crystal; case; theory; remark; mean ICOHP of the intact back bonds to Ge before the modification (surface Ge bonded to 1 Br of the added atoms) [eV]; mean ICOHP of the intact back bonds to Ge after the modification (surface Ge bonded to 1 Br of the added atoms) [eV]
originally adsorbate-free Ge(100) with buckled dimer rows in p(2×2) order, with 1.6 Br nm⁻² added by adsorption; 1.28 nm² cell; r²SCAN+rVV10; from a provisional projection; -4.86; -4.89